First-principles data

With r²SCAN ΔSCF on r²SCAN+rVV10 geometries, we obtain for a surface Hf atom (bonded to 6 O, and to O of the adsorbate; 1.9 Å below the adsorbate-free surface's top heavy atom; one of 2 alike) beside the adsorbed product of the step Fe(CO)5 → Fe(CO)4* + CO on hydroxylated m-HfO2(-111) with terminal and bridging OH coverages of 2.3 and 2.3 nm⁻² (adsorption density 0.76 nm⁻²) (remark: its lab check passed, but had no case like this; its calibration, in a metal, may not carry over; the product may have lower forms; less sure, as electrons probably drifted into a level that the hole pulls down; less sure for a transition metal in a compound) a Hf 4f7/2 BE (vs. E_vac of the adsorbate-free surface, one-point calibration to experiment) of 21.55 eV.